Calculated properties

SrTi4O8 (C2/m)
functional: r2SCAN+U shifted to the HSE06 gap
refractive index (589 nm, nearly ⊥ ab plane): 1.88
refractive index n_b at 589 nm: 2.28
refractive index at 589 nm in a direction 3° from the a axis: 2.73

Mn2SiB2 (Cmmm)
functional: DFT-r2SCAN
average on-site plus induced spin moment μ_s per Mn: 2.29 μB

CsMnInCl6 (P312, #149)
functional: r2SCAN+U+rVV10 shifted to the HSE06 gap
direct optical absorption onset E_onset at 1 μm⁻¹: 5.40 eV
calculated absorption threshold measured from the band-gap energy: 1.23 eV
direct optical absorption onset E_onset at 10 μm⁻¹: 5.61 eV
α_direct at λ = 589 nm: 0.00 per μm
ideal solar conversion efficiency of a 0.5 micron thick PV cell without phonon-assisted absorption: 0.0 %

BiSb2Te4 (R-3m)
functional: r2SCAN+rVV10
remark: elastically unstable
elastic stiffness C11: 45.5 GPa
elastic stiffness C12: 54.8 GPa
elastic stiffness C13: 27.8 GPa
elastic stiffness C33: 39.5 GPa
elastic stiffness C44: 18.8 GPa
elastic stiffness C14: 7.3 GPa